Computed values

We ran DFT (PBEsol) on CdHg2MgTe4 (I-4, #82) and found that its compression modulus is 40 GPa.